Computed values

Compound & Symmetry & System & Method & Remark & Result \\
\hline
Bi$_{3}$SnTi$_{6}$Cs & C2/m & - & r²SCAN+rVV10 & - & total magnetic moment per atom 0.00 μB per atom \\
Fe$_{2}$LuO$_{5}$ & P2$_{1}$/c & - & r²SCAN+U & - & maximum atomic magnetic moment μ$_{max}$ 3.78 μ_B; μ$_{0M}$ 0.00 T \\
AuPt$_{7}$Cu$_{6}$Ca$_{2}$O$_{24}$ & P$\bar{1}$ & - & r²SCAN+U & the magnetic order is undecided & maximum atomic magnetic moment μ$_{max}$ 0.66 μ_B; μ$_{0M}$ 0.00 T; energetic preference for ferromagnetism over the lowest-lying alternative ordering -4 meV per magnetic atom \\
VUCsO$_{6}$ & P2$_{1}$/c & - & r2SCAN meta-GGA & - & ΔH$_{f}$ -2.94 eV atom⁻¹ \\
Zn$_{4}$Ni$_{3}$Ti & R$\bar{3}$m & - & GGA-PBEsol & - & modulus of rigidity (G) 35 GPa; E 97 GPa \\
Nb$_{8}$TiC$_{6}$As$_{4}$ & P2/m & - & r2SCAN meta-GGA & - & volumetric mass density 7.27 g cm⁻³; cohesive energy (E$_{coh}$) 6.59 eV atom⁻¹; D(E$_{F}$) 0.417 per eV per atom \\
Mo$_{3}$Gd$_{2}$O$_{12}$ & Ia$\bar{3}$d & - & HSE06 hybrid DFT & - & calculated E$_{gap}$ 5.39 eV \\
Sc$_{3}$CSe$_{2}$ & P$\bar{3}$m1 & (01$\bar{1}$2) face & r2SCAN meta-GGA & - & r2SCAN E$_{ads}$(NH$_{3}$, molecular) -0.99 eV \\
Mo$_{2}$Ga$_{3}$La$_{3}$O$_{12}$ & P1 & - & HSE06 hybrid DFT & - & calculated E$_{g}$^dir 1.54 eV; calculated electronic band gap E$_{g}$ with SOC included 1.30 eV \\
WNiBiNaO$_{6}$ & P2$_{1}$ & - & r²SCANh & - & calculated E$_{g}$^dir 3.60 eV; volumetric mass density 8.12 g cm⁻³; energy relative to competing phases 37 meV per atom \\
RhY$_{2}$Ge$_{6}$ & Cmce & - & r2SCAN meta-GGA & - & ΔH$_{f}$ -0.65 eV atom⁻¹ \\
Zr2MoC3 & C2/m & (10-1) surface & r2SCAN meta-GGA & - & work function φ 3.44 eV \\
Al$_{6}$Dy$_{5}$LaO$_{18}$ & Pmc2$_{1}$ & - & r2SCAN meta-GGA & - & modulus of rigidity (G) 126 GPa; E 314 GPa \\
SbSBr & Pnma & (001) face & r²SCAN+rVV10 & - & surface energy γ 0.28 J/m² \\
GdO$_{2}$ & C2/m & - & r²SCAN+rVV10 & - & mean atomic volume 13.3 A^3/atom \\
Sc6B8NF & P21/m & - & r2SCAN meta-GGA & - & elongation of the Wulff polyhedron 1.1; flatness of the equilibrium crystal shape 1.36; relative area of the most exposed facet family in the Wulff construction 25 %; mean surface energy of the equilibrium morphology 2.00 J/m²; formation energy of a 5 nm nanoparticle -1.100 eV atom⁻¹; sphericity (Wulff construction) 0.92 \\